Calculated properties

1. HgMg3O4 (space group P-4m2): optB88-vdW effective mass of electrons 0.27 m0
2. MgZn2In2O6 (space group R3m): MACE-MPA-0 (machine-learned potential) volume 13.2 Å^3/atom